Simulation summary

r²SCAN run on CeRhIn [P-62m] finished: mean Ce Bader volume = 21.0 Å3, mean Rh Bader volume = 24.0 Å3, mean In Bader volume = 21.9 Å3
r²SCAN run on MgV4Ru5 [#123] finished: mean Mg Bader volume = 5.2 Å3, mean V Bader volume = 9.2 Å3, mean Ru Bader volume = 19.0 Å3
r2SCAN+rVV10 run on C13H16AuCl3N2 [#2] finished: mean N Bader volume = 10.7 Å3, mean H Bader volume = 6.2 Å3, mean Au Bader volume = 28.6 Å3, mean C Bader volume = 10.0 Å3, mean Cl Bader volume = 29.2 Å3
r²SCAN run on Sr2CoScAsO3 [#129] finished: mean Sr Bader volume = 17.2 Å3, mean Co Bader volume = 13.5 Å3, mean Sc Bader volume = 8.6 Å3, mean As Bader volume = 24.2 Å3, mean O Bader volume = 15.4 Å3